Computed values

## Ti6GaC in R-3
DFT (r2SCAN) results
remark: the magnetic order is undecided
maximum local magnetic moment: 0.09 Bohr magnetons
magnetization: 0.10 T
spin polarization ratio at the Fermi energy (absolute value): 8 %
energy of the lowest non-ferromagnetic order relative to the ferromagnetic state: 3 meV per magnetic atom

## La2NiSn4 in Amm2, (100) surface, no spin
DFT (r2SCAN) results
specific surface energy: 0.90 J/m^2